Computed values

low-density a-InGaZnO4 (ρ = 5.53 g/cm³), Ga atom (neighbours O at 1.84, 1.84, 1.89, 1.98 and 2.15 Å; nearest metal Zn at 3.03 Å; 2.56 Å from the defect) at interstitial H (charge +1; as a hydroxyl; nearest metals Zn at 2.4 Å, Ga at 2.6 Å, Ga at 2.6 Å, In at 3.1 Å and Zn at 3.2 Å) by HSE06 on r2SCAN geometries (remark: such values missed their lab check; a learned potential made the glass) -> C_Q (e²qQ/h) of ⁷¹Ga -22.0 MHz, EFG tensor asymmetry 0.88